We ran DD-PBE0 on HSE06 geometries on oxygen-site fluorine paired with hafnium-site silicon in monoclinic HfO2 (charge 0, spin 1/2, on the O site with 3 Hf at a mean 2.08 Å, about C1 symmetry, nucleus: O with 1 Si at 1.72 Å and 3 Hf at 2.19 to 2.37 Å, 1.72 Å from the atom with the most spin) and found that its a_iso(¹⁷O) is -44.9 MHz, its anisotropic ¹⁷O hyperfine coupling constant b (A∥ = a + 2b) is -6.31 MHz, its C_Q(¹⁷O) is -3.01 MHz and its net spin within the atom's Voronoi cell is 0.042 electrons.
When aluminum-site calcium paired with aluminum-site silicon in sapphire (Al2O3) (charge +2, spin 1, about C1 symmetry, nucleus: O with 3 Al at 1.86 to 1.94 Å, 1 O at 2.13 Å and 1 Ca at 2.14 Å, 5.82 Å from the atom with the most spin) is calculated with PBEsol on HSE06 geometries, the a_iso(¹⁷O) is -22.6 MHz, the anisotropic ¹⁷O hyperfine coupling constant b (A∥ = a + 2b) is -29.6 MHz, the C_Q(¹⁷O) is -4.96 MHz and the net spin within the atom's Voronoi cell is 0.367 electrons.
We ran r²SCAN on HSE06 geometries on C on O's site next to Nb on Zr's site in monoclinic ZrO2 in P21/c (charge 0, spin 1/2, on the O site with 4 Zr at a mean 2.21 Å, about C1 symmetry, nucleus: O with 3 Zr at 2.15 to 2.27 Å and 1 Nb at 2.23 Å, 2.54 Å from the atom with the most spin) (remark: this charge is never the stable one; in a test radical the isotropic part was over 25% off the all-electron value) and found that its a_iso(¹⁷O) is -27.1 MHz and its anisotropic ¹⁷O hyperfine coupling constant b (A∥ = a + 2b) is -10.5 MHz.